InGaZnO4 (amorphous, low density, 5.24 g/cm³), O atom (neighbours Ga at 1.85 Å (which has 4 O), Ga at 1.91 Å (5 O), Ga at 1.92 Å (4 O)), non-defective cell, melt-quench realization 2, spectrum broadened by 1 eV, photon energies calibrated using the experimental ZnO peak; r2SCAN with half a core hole (remark: not checked against measurements; a learned potential made the glass); peak cross-section of the O K-edge absorption (1st of 4 peaks): 1.24 Mb; peak cross-section of the O K-edge absorption (2nd of 4 peaks): 1.23 Mb; peak cross-section of the O K-edge absorption (3rd of 4 peaks): 0.69 Mb; peak cross-section of the O K-edge absorption (4th of 4 peaks): 0.43 Mb